Simulation summary

Formula & Space group & System & Theory & Electron effective mass [m_0] \\
\hline
rhombohedral Zn₃BeS₄ & R3m, no. 160 & - & r2SCAN & 0.24 \\
monoclinic Li₄VO₄F & P2₁, no. 4 & carriers: both & HSE06 with spin-orbit coupling where it matters, over all directions & 15.41 \\
In2GeS4 & C2/m & - & HSE06 with spin-orbit coupling where it matters, over all directions & 0.29 \\
Zn3BeSe4 & P-43m & - & r2SCAN & 0.17 \\
tetragonal CuAl₃Sb₂Se₂ & P4̄m2, no. 115 & - & HSE06 with spin-orbit coupling where it matters, over all directions & 0.18 \\
triclinic In₃SbSe₆ & P1̄, no. 2 & - & HSE06 with spin-orbit coupling where it matters, over all directions & 0.55 \\
orthorhombic SrTi₄O₉ & Pmmn, no. 59 & - & r²SCAN, without spin-orbit coupling, over all directions & 3.49 \\
monoclinic In₃AsP₂ & Cc, no. 9 & - & r2SCAN & 0.06 \\